According to HSE06, an As_{O} center in wurtzite ZnO (P63mc) (net spin 2 μB at charge +1 and 1 μB at charge 0) (remark: such values missed their lab check) has a relaxation energy (charge +1, from the geometry of charge 0) of 0.64 eV, a Huang Rhys factor (charge +1, from the geometry of charge 0) of 24, an effective phonon energy (charge +1, along the +1/0 configuration coordinate) of 21 meV, a relaxation energy (charge 0, from the geometry of charge +1) of 0.67 eV, a Huang Rhys factor (charge 0, from the geometry of charge +1) of 22 and an effective phonon energy (charge 0, along the +1/0 configuration coordinate) of 24 meV.
At the r2SCAN+rVV10//rev-vdW-DF2 level, the reaction Ni(CH3CH(CH3)NC(CH3)NC(CH3)CH3)(iPr-amd)* → Ni(iPr-amd)* + CH3CH(CH3)NC(CH3)NC(CH3)CH3* on Al-terminated Ni2Al3(10-11) (iPr-amd: N,N'-diisopropylacetamidinate) (remark: the same calculation in rev-vdW-DF2 missed its lab check; the saddle has no imaginary mode on a rigid slab) shows an activation barrier from the adsorbed reactant of 0.55 eV.
According to r2SCAN+rVV10 with HSE06 band edges, interstitial C in 2H-MoSe2 (P63/mmc) (in the growth that favours it most, with chemical potentials relative to the elements of 0 eV for C) (remark: not converged with the cell's size; a lower state may be missing; not checked against measurements) has a formation energy with Fermi level at valence band top (charge +1) of 3.55 eV.
According to RPBE//r2SCAN+rVV10, the etch step (*O)SiF3 + HCl(g) + NH3(g) → *OH + NH3(g) + SiClF3(g) (HCl breaking the last Si-O back bond, with NH3 as the proton's relay; once the site has reacted with 2 HF) on amorphous SiO2 with 4.1 OH per nm² (at the Si that starts bonded to F at 1.56, F at 1.57, F at 1.57 and O at 1.60 Å, whose 1.60 Å bond breaks, 1.45 nm² cell) (remark: r2SCAN+rVV10 missed its lab check on barriers; a barrierless path may exist; a higher saddle may lie on the way; a proton is already shared or passed in the adsorbed state; one patch of a glass that a learned potential made; one site of one small amorphous model; the saddle covers only a later part of the step; the surface is metastable, as it has a lower form) has an activation barrier (from the adsorbed state) of 1.06 eV and an overall barrier (largest rise from any state to a later one, desorption included) of 1.06 eV.